Computed values

## Al4SiO8 [C2/m], (001) surface, 7.4 Å film
RPBE results
remark: doubtful: it includes the strain energy of another functional's geometry
surface energy: 1.18 J/m²

## B3 zinc oxide (110) surface, 9.7 Å thick layer
LDA results
remark: doubtful: it includes the strain energy of another functional's geometry
surface energy: 1.18 J/m²

## tetragonal germanium dioxide (GeO2) [#141], (001) slab, 11.4 Å thick layer
PBE results
surface energy: 1.76 J/m²

## Zn2SSe [P3m1], (11-20) surface, 7.7 Å film
BLYP+D3 results
remark: doubtful: it includes the strain energy of another functional's geometry
surface energy: 0.74 J/m²

## rhombohedral PbCdTe2 (11-20) surface [#166], 6.6 Å thick layer
MACE-MPA-0 (machine-learned potential) results
surface energy: 0.28 J/m²

## orthorhombic ZrPtGe2 (100) surface [#31], 4.1 Å thick layer
PBEsol results
surface energy: 1.30 J/m²

## trigonal MgIn2HfO6 (11-20) surface [#164], 3.5 Å thick layer
r²SCAN results
surface energy: 0.67 J/m²

## orthorhombic HfTiGe2Si2 (110) surface [#22], 8.6 Å thick layer
PBE results
remark: doubtful: it includes the strain energy of another functional's geometry
surface energy: 1.80 J/m²

## cubic PdCd3 (111) surface [#221], 9.6 Å thick layer
vdW-DF-cx results
remark: doubtful: it includes the strain energy of another functional's geometry
surface energy: 1.00 J/m²

## orthorhombic WCoB (001) surface [#62], 6.6 Å thick layer
PBEsol results
surface energy: 4.33 J/m²

## Ni [Fm-3m], (001) surface, 6.9 Å film
PBEsol results
surface energy: 2.63 J/m²
expt.: Ni (Fm-3m): mean surface energy 2.28 J/m² (crystal-vapor)

## RuSe2 [Pa-3], (001) surface, 11.9 Å film
PBE results
remark: doubtful: it includes the strain energy of another functional's geometry
surface energy: 0.95 J/m²

## monoclinic PdPtTe2 (001) surface [#12], 6.8 Å thick layer
PBEsol results
remark: doubtful: it includes the strain energy of another functional's geometry
surface energy: 0.79 J/m²

## tetragonal zirconium titanate (ZrTiO4) [#88], (001) slab, 10.4 Å thick layer
rigid-ion Morse (force field) results
surface energy: 1.08 J/m²

## tetragonal W2Ga5 (100) surface [#127], 9.1 Å thick layer
PBEsol results
surface energy: 1.70 J/m²

## TaAs2 [C2/m], (001) surface, 13.5 Å film
PW91 results
remark: doubtful: it includes the strain energy of another functional's geometry
surface energy: 1.82 J/m²

## Pb3Se2Te [Immm], (001) surface, 13.2 Å film
LDA results
remark: doubtful: it includes the strain energy of another functional's geometry
surface energy: 0.46 J/m²

## orthorhombic platinum silicide (001) surface [#62], 11.8 Å thick layer
LDA results
remark: doubtful: it includes the strain energy of another functional's geometry
surface energy: 1.97 J/m²

## orthorhombic PtPdGeSi (100) surface [#31], 7.2 Å thick layer
MACE-MPA-0 (machine-learned potential) results
surface energy: 1.22 J/m²

## rhombohedral InBP2 (11-20) surface [#160], 7.4 Å thick layer
PET-MAD-S 1.6 (machine-learned potential) results
surface energy: 0.31 J/m²

## monoclinic InGaAlN3 (100) surface [#4], 9.8 Å thick layer
PBEsol+D3(BJ) results
remark: doubtful: it includes the strain energy of another functional's geometry
surface energy: 2.35 J/m²

## IrAl3 [Pm-3m], (111) surface, 13.3 Å film
revPBE results
remark: doubtful: it includes the strain energy of another functional's geometry
surface energy: 0.81 J/m²

## rhombohedral Pb4SnSe5 (11-20) surface [#166], 4.4 Å thick layer
LDA results
remark: doubtful: it includes the strain energy of another functional's geometry
surface energy: 0.32 J/m²

## α-LiAlO2 [R-3m], (11-20) surface, 7.1 Å film
PBE results
surface energy: 1.99 J/m²